Experiment gives unstrained SnS2 (CdI2 type (C6), P-3m1) a smallest direct gap of 2.88 eV (direct transition, optical absorption). DD-PBE0 gives 2H-SnS2 (P-3m1) (-2% uniaxial strain along [1-100]) a computed smallest direct gap of 2.711 eV.
r²SCAN+SOC gives YPt5Te (P4/mmm) a formation energy of -0.59 eV per atom.
vdW-DF2 gives hafnium molybdate (P-3m1) (remark: doubtful: the cell is unstable against strain in DFT) a bulk modulus of 33 GPa.
PBEsol gives Rb3KI8 (Cm) an elastic Debye temperature of 82.41 K.
r2SCAN gives Na2PbSe2 (P-3m1) a computed band gap of 1.77 eV.
PBEsol predicts that In4P3Sb (I-42m) has an elastic Debye temperature of 260.6 K.
HSE06 gives rock salt yttrium mononitride (+1.2% shear deformation between [001] and [110]) a mean distance to the nearest neighbour of 2.441 Å, a shortest distance from N to its first shell of neighbours of 2.441 Å and a longest distance from N to its first shell of neighbours of 2.441 Å.
PBEsol gives Sn2Se5 (C2/m) a bulk modulus of 20 GPa.
HSE06 gives Ti2ZnSn (P4/mmm) a lowest optical phonon at the zone centre (negative if imaginary) of 101.2 cm⁻¹.
AM05 gives TiPdZnAl (F-43m) a volume of 14.6 Å³ per atom.
LDA gives TaV3Rh4 (I4/mmm) (remark: doubtful: it includes the strain energy of another functional's geometry) an energy of mixing from VRh and TaRh in the P4/mmm structure of 14.87 meV/atom.
Tersoff (force field) gives beryllia (F-43m) ((110) plane strained biaxially by +2%, remaining dimensions unchanged) an energy relative to the unstrained cell of 9.711 meV/atom and a mean in-plane stress, positive in tension of 10.07 GPa.
PBEsol predicts that ZrTiPbN2 (Cmcm) has a volume of 17.3 Å³ per atom.
SCAN+rVV10 gives BaY3Pd (Pm-3m) a volume of 34.8 Å³ per atom.
r2SCAN predicts that MgY2GeO6 (R-3) has a formation energy of -3.15 eV per atom.
PBEsol predicts that Ta2O5 (Cmmm) (at 9 GPa) has a lowest optical phonon at the zone centre (negative if imaginary) of -63.53 cm⁻¹.
r2SCAN predicts that FrGaO2 (I-42d) has a computed smallest direct gap of 3.554 eV.
r²SCAN+rVV10 gives Pb2Sc2STe4 (R3m) a density of 6.246 g/cm³, a mean distance to the nearest neighbour of 2.872 Å, a lattice constant a of 4.176 Å, a lattice constant c of 55.29 Å and a mean distance from the Sc site to its 6 nearest neighbours of 2.951 Å.
r2SCAN gives wurtzite InSb (P63mc) (-4.5% biaxial strain in the (0001) plane, other dimensions held) a mean distance to the nearest neighbour of 2.748 Å, a shortest distance from In to its first shell of neighbours of 2.748 Å and a longest distance from In to its first shell of neighbours of 2.780 Å.
SevenNet-0 (machine-learned potential) predicts that YZn3Sb3 (P6_3/mmc) (remark: without LO-TO splitting) has a highest zone-center phonon frequency of 197 cm⁻¹.
HSE06 predicts that Pb2BiInS5 (Cmc2_1) (in the Ba2BiInS5 lattice) (remark: without LO-TO splitting) has a highest zone-center phonon frequency of 340 cm⁻¹.
rev-vdW-DF2 gives 2H-tantalum diselenide (P6_3/mmc) (+1.12% shear deformation between [1-100] and [0001]) a lowest optical phonon at the zone centre (negative if imaginary) of 15.21 cm⁻¹.
PBEsol predicts that MgMnCo2 (P4/mmm) has a bulk modulus of 149 GPa.
HSE06 gives Ta2WMoAs4 (Amm2) a density of states within about 0.2 eV of the Fermi level of 0.318 states/eV per atom.